Computed values

ScCuSb2 (P4/nmm) by r2SCAN+rVV10 → D_calc 7.07 g/cc, atomization energy per atom 4.01 eV/atom, D(EF) 0.324 per eV per atom